Simulation summary

the AsGaIn≡As• defect near the interface of Al2O3 on As-ended In0.5Ga0.5As(001) (1.3 Å into the In0.5Ga0.5As from interface 1, the upper As-terminated (001) face of In0.5Ga0.5As against Al2O3, total charge 0, reaction: As-H + HF → As-F + H2) was studied in r²SCAN (remark: one path at one site in one model; an end point may not be fully relaxed; not checked against measurements), where its ΔE of the final state (reference: passivated site alone at q = 0 and free HF) equals 0.12 eV and its reaction energy from isolated reactants to isolated products equals -0.27 eV.
Within RPBE, a silicon dangling bond back-bonded to one silicon and two germanium atoms near the interface of HfO2/SiO2 on Si0.75Ge0.25(001) biaxially strained to match silicon (0.6 Å into the Si0.75Ge0.25 from interface 4, the lower (001) face of Si0.75Ge0.25 against SiO2, total charge 0, reaction: Si-H + HF → Si-F + H2) (remark: one path at one site in one model; the products have a lower arrangement; not checked against measurements) is found to have a ΔE of the final state (reference: passivated site alone at q = 0 and free HF) of 0.30 eV.
Within HSE06, dangling bond on a silicon atom with two Si and one O nearest neighbors, in the vicinity of the interface of the Si(001)/SiO2/HfO2 stack (0.5 Å into the Si from interface 4, the lower (001) face of Si against SiO2, total charge 0, reaction: among the atoms of Si-H + HF, a step that breaks Si-H, O-H and Hf-F and forms Si-F, Hf-H and H-H) (remark: one path at one site in one model; not checked against measurements) is found to have a ΔE of the final state (reference: passivated site alone at q = 0 and free HF) of -1.30 eV and a reaction energy from isolated reactants to isolated products of -1.17 eV.